Calculated properties

dimer-reconstructed Si(100)-(2×1) surface with each dimer atom capped by one H, etch step (*Si)SiF3 + HF(g) → *SiH + SiF4(g) (HF breaking the last Si-Si back bond; once the site has reacted with 2 HF), in-plane supercell area: 1.18 nm2 / rev-vdW-DF2//r2SCAN+rVV10 (remark: r2SCAN+rVV10 missed its lab check on barriers) / Ea from the adsorbed state: 1.45 eV / TS energy relative to separated reactants: 1.24 eV / energy barrier of the back reaction from the adsorbed products: 2.85 eV / max_(i<j) (Ej − Ei) along the reaction path, including desorption: 1.45 eV
α-cristobalite SiO2(101) with 4.9 single silanols per nm², etch step (*O)GeF3 + HF(g) → *OH + GeF4(g) (HF breaking the last Ge-O back bond; once the site has reacted with 2 HF; Ge in place of the reacting Si atom; the site also has a dative bond to *OH), 1.63 nm² cell / r2SCAN+rVV10 (remark: this method missed its lab check on barriers; the reference surface relaxed to a lower form; the saddle covers only part of the step) / Ea (from the adsorbed state): 0.76 eV / barrier height relative to the separated reactants: 0.21 eV / ΔE_overall (maximum of later-state minus earlier-state energy, incl. desorption): 1.01 eV
stepped Si(001)-(2×1) with nonrebonded SB steps, H-terminated except at the reaction site, reaction CH3* + H* → CH4(g) (recombinative desorption) at two neighbouring atoms of a step's edge (Ge-CH3 and Ge-H), 4.73 nm² simulation cell / rev-vdW-DF2//r2SCAN+rVV10 (remark: r2SCAN+rVV10 missed its lab check on barriers; a spin crossing wasn't calculated; a state with two lone dangling bonds may have a lower, spin-polarized form) / activation energy Ea: 2.26 eV
amorphous Si3N4 film surface with NH2 and NH site densities of 4.3 and 4.3 nm⁻², respectively, reaction N-H* + Hf(OiPr)4 → N-Hf(OiPr)3* + iPrOH (Hf(OiPr)4 = tetraisopropoxohafnium) at a full inhibitor layer of acetylacetone (enol) (bound by Hacac + NH2* → C5H7O2* + NH3; 3.4 per nm²), less one molecule per cell,, 1.16 nm² periodic slab model / optB88-vdW//r2SCAN+rVV10 (remark: not checked against measurements; crowded by its periodic images; from a constrained structure, not a true saddle; its edge-sharing tetrahedra may be unusually reactive; one patch of a glass that a learned potential made; the slab has a lower form) / activation barrier relative to the adsorbed state: 2.76 eV